Simulation summary

| compound | symmetry | method | result |
|---|---|---|---|
| SnGe5 | P3m1 | RPBE | density of states N(E) averaged over approximately EF ± 0.4 eV 0.067 states/eV per atom |
| W2MoCrN4 (tungsten molybdenum chromium nitride) | No. 8 | DFT-PBE | density of states N(E) averaged over approximately EF ± 0.4 eV 0.537 states/eV per atom; spin polarization around the Fermi energy 19.18 %; maximum local spin moment 1.587 μ_B |